Simulation summary

When (cyclopentadienyl)tris(dimethylamido)hafnium adsorbed on amorphous SiO2 with 4.1 F per nm² (1.45 nm² cell) is calculated with transition-state theory on optB88-vdW//r2SCAN+rVV10 (remark: not checked against measurements; one patch of a glass that a learned potential made; the slab has a lower form), the log10 of the rate constant of molecular desorption in s⁻¹ (150 °C) is 11.9.